r²SCAN+rVV10//rev-vdW-DF2 predicts that atomic Ru adsorbed on Ru(0001) precovered with 5.9 P per nm² (1.02 nm² cell) (remark: the same calculation in rev-vdW-DF2 missed its lab check on clean surfaces; the surface itself rearranges) has a formation energy with respect to Ru(s) of 0.30 eV and a change in E_ads with respect to the pristine surface (positive = less strongly bound) of -1.07 eV.